formula  symmetry  theory  formation energy [eV per atom]
V4Ni5  I4/mmm  r2SCAN meta-GGA  -0.13
FeB-type CuLa  -  r2SCAN+rVV10  -0.15